Simulation summary

At the MACE-MPA-0 (machine-learned potential) level, Zr2AgAuZn4 (space group Amm2) shows a bulk modulus of 97 GPa. According to PBEsol, Hf2PdC (space group Cmcm) has a formation energy of -0.81 eV/atom. At the PBEsol level, Hg₂Mg₄Pd (space group R-3m) shows a density of states within about 0.2 eV of the Fermi level of 0.306 states/eV per atom. According to HISS, C18H12N2O2 (space group C2) has a calculated smallest direct gap of 4.049 eV. According to optB88-vdW, HfWV2Si4 (space group Pmm2) has a density of states within about 0.2 eV of the Fermi level of 0.662 states/eV per atom. At the SevenNet-l3i5 (machine-learned potential) level, Al₅RhZr (space group P4/mmm) shows a formation energy of -0.64 eV/atom. According to SCAN, InGaN2 (space group P3m1) has a volume of 13.5 Å³/atom. At the HSE06 level, Ga₂NP (space group Amm2) shows a calculated smallest direct gap of 0.828 eV. At the HSE06 level, Ca₂Sb₂Sr₂Te (space group I4/mmm) shows a mean electron effective mass of 0.12 m_e. At the GFN1-xTB (tight binding) level, Mo₂NbS₈Zr (space group P-6m2) shows a density of states within about 0.4 eV of the Fermi level of 0.324 states/eV per atom. At the r2SCAN level, Ag₆F₈Sr (space group R-3) (remark: doubtful) shows a hole mass (harmonic mean over directions) of 6.061 m_e. At the evGW0@r2SCAN level, Ba₃Bi₄Sc₂ (space group C2/m) (remark: doubtful: the step to a band edge, which was taken from another method's bands, may not hold here) shows a calculated smallest direct gap of 1.167 eV.